Simulation summary

| formula | symmetry | case | method | remark | result |
|---|---|---|---|---|---|
| Cd₆Te₅Se | P31m | - | r2SCAN meta-GGA | - | hole effective mass (harmonic mean over directions) 0.247 m₀ |
| Hf5S6Se4 | P3m1 | -1% biaxial strain in the (0001) plane | PBE+D3(BJ) | - | atomic volume 22.2 Å³ per atom |
| rhombohedral barium metatitanate | - | - | GLLB-SC | - | hole effective mass (harmonic mean over directions) 1.928 m₀ |
| In3GaSe2S2 | P3m1 | - | DFT-LDA | doubtful: it includes the strain energy of another functional's geometry | formation energy -0.53 eV atom⁻¹ |
| alpha-Si3N4 | P31c | +1% biaxial strain in the (0001) plane, other dimensions held | DFT (PBE) | - | mean distance to the closest neighbouring atom 1.749 Å; shortest N–neighbor distance in the first coordination shell 1.742 Å; maximum first-shell bond length around nitrogen 1.770 Å |
| chalcopyrite zinc silicon diarsenide | I-42d | (100)-plane biaxial strain: -1% | DFT (PBEsol) | - | hole effective mass (harmonic mean over directions) 0.148 m₀; ΔE vs. the undeformed cell 2.025 meV/atom |
| TaPbSe₂S₂ | - | two-dimensional structure | DFT (PBEsol) | - | mean distance to the closest neighbouring atom 2.528 Å; thickness d from the bottommost to the topmost atom 3.082 Å; lattice constant a 3.562 Å; lattice parameter b 6.973 Å; average nearest-neighbor distance at the 6-coordinate Pb site 2.863 Å |
| GeSi₂N₄ | Pm | - | PET-OMat-S (machine-learned potential) | - | atomic volume 11.3 Å³ per atom |
| ordered Sn₀.₂₅Si₀.₇₅O₂ | Immm | - | DFT (PBE) | without LO-TO splitting | highest Γ-point phonon frequency 887 cm^-1 |
| Sc₅InN₆ | Cmmm | (001)-plane biaxial strain: -1% | DFT (PBEsol) | - | atomic volume 11.2 Å³ per atom |
| ordered Sn₀.₅Ge₀.₅ | I-4m2 | - | DFT-LDA | - | electronic DOS g(E_F) 0.439 states/eV per atom; Fermi-surface average of v_F 12.60 10⁵ m/s |
| TlIn | P4/mmm | - | DFT (PBE) | - | N(E) within ~0.4 eV of E_F 0.529 states/eV per atom; E − E(R-3m ordering) 2.188 meV/atom |